DFT results

## cinnabar-type HgO
r2SCAN+D3(BJ) results
hole effective mass (harmonic mean over directions): 1.559 mₑ

## NbNiSi3 in Cmmm, +1.6% uniaxial strain along [001]
SevenNet-l3i5 (machine-learned potential) results
volume: 14.3 A^3/atom

## Hg₃SeTe₂ in #8, ordered variant in Cm
PBEsol results
formation energy: -0.15 eV atom⁻¹

## beta-B₂O₃ in #36
BLYP results
remark: doubtful: it includes the strain energy of another functional's geometry
relative total energy (P3121 phase taken as zero): 86.67 meV per atom